First-principles data

We ran r2SCAN meta-GGA on an O atom (bonded to 1 In and 3 Zn; 3.26 Å from the defect) at interstitial H (charge +1; as a hydroxyl; nearest metals Zn at 2.4 Å, In at 2.5 Å, Zn at 2.6 Å, In at 2.7 Å and Zn at 2.7 Å) in amorphous ternary oxide containing indium and zinc in a mole ratio of 1 to 1 (remark: such values missed their lab check; a learned potential made the glass; includes a lasting rearrangement of the glass) and found that its quadrupole coupling C_Q of ¹⁷O is 1.91 MHz and its field-gradient asymmetry η is 0.79.
When an O atom (bonded to 4 Zn; 3.45 Å from the defect) at an O vacancy holding one H (charge +1; as H on metal; the missing O was bonded to 4 Zn; nearest metals Zn at 1.7 Å, Zn at 2.0 Å, Zn at 2.4 Å, Zn at 2.6 Å and Zn at 3.4 Å) in amorphous ternary oxide containing indium and zinc in a mole ratio of 1 to 3 is calculated with LAK on r²SCAN geometries (remark: such values missed their lab check; a learned potential made the glass; includes a lasting rearrangement of the glass), the quadrupole coupling C_Q of ¹⁷O is -1.94 MHz.
When an O atom (bonded to 1 In, 1 Ga and 1 Zn; to 1 In, 1 Ga and 2 Zn without the defect; 3.60 Å from the defect) at an O vacancy holding one H (charge +1; as H on metal; the missing O was bonded to 1 Ga and 2 Zn; nearest metals Zn at 1.9 Å, Zn at 2.1 Å, Ga at 2.1 Å, Zn at 2.8 Å and In at 3.3 Å) in amorphous InGaZnO4 is calculated with r2SCAN meta-GGA (remark: such values missed their lab check; a learned potential made the glass; includes a lasting rearrangement of the glass), the quadrupole coupling C_Q of ¹⁷O is 5.57 MHz and the field-gradient asymmetry η is 0.17.
We ran HSE06 on r²SCAN geometries on an O atom (neighbours Ga at 1.90 Å (which has 4 O), In at 2.06 Å (4 O), In at 2.14 Å (6 O); 2.94 Å from the defect) at an O vacancy holding one H (charge +1; as H on metal; the missing O was bonded to 1 In, 1 Ga and 1 Zn; nearest metals Ga at 1.8 Å, In at 2.3 Å, Zn at 2.6 Å, Ga at 3.3 Å and Zn at 3.5 Å) in amorphous 2:1:1 indium-gallium-zinc oxide (remark: such values missed their lab check; a learned potential made the glass) and found that its quadrupole coupling C_Q of ¹⁷O is 5.28 MHz and its field-gradient asymmetry η is 0.67.
We ran r²SCAN with semicore states on an O atom (bonded to 3 In and 1 Zn at 2.08 to 2.20 Å) in amorphous ternary oxide containing indium and zinc in a mole ratio of 5 to 1 (defect-free, quenched sample 2) (remark: such values missed their lab check; a learned potential made the glass) and found that its quadrupole coupling C_Q of ¹⁷O is 5.14 MHz.
When an O atom (neighbours In at 2.05 Å (which has 5 O), In at 2.08 Å (5 O), In at 2.20 Å (6 O); 2.98 Å from the defect) at an O vacancy (charge +2; the missing O was bonded to 1 In, 1 Ga and 2 Zn; nearest metals Zn at 2.0 Å, Zn at 2.3 Å, In at 2.6 Å, Ga at 2.6 Å and In at 3.3 Å) in amorphous 3:1:2 indium-gallium-zinc oxide is calculated with HSE06 on r²SCAN geometries (remark: such values missed their lab check; a learned potential made the glass), the quadrupole coupling C_Q of ¹⁷O is -4.64 MHz and the field-gradient asymmetry η is 0.81.
When an O atom (bonded to 1 In and 3 Zn; 3.68 Å from the defect) at interstitial H (charge -1; as a hydroxyl; nearest metals In at 2.5 Å, In at 2.6 Å, Zn at 2.6 Å, Zn at 2.7 Å and In at 2.9 Å) in amorphous 5:1:6 indium-gallium-zinc oxide is calculated with LAK on r²SCAN geometries (remark: such values missed their lab check; a learned potential made the glass; it may ionize in a larger cell; metals trap two of the electrons, and in HSE06 such forms are almost never as stable as charge +1; includes a lasting rearrangement of the glass; the sign means little, as η is near 1), the quadrupole coupling C_Q of ¹⁷O is 3.03 MHz.
We ran HSE06 on r²SCAN geometries on an O atom (bonded to 1 Ga and 2 Zn at 1.82 to 2.04 Å) in amorphous 1:2:1 indium-gallium-zinc oxide (defect-free, quenched sample 3) (remark: such values missed their lab check; a learned potential made the glass; the sign means little, as η is near 1) and found that its quadrupole coupling C_Q of ¹⁷O is 4.48 MHz.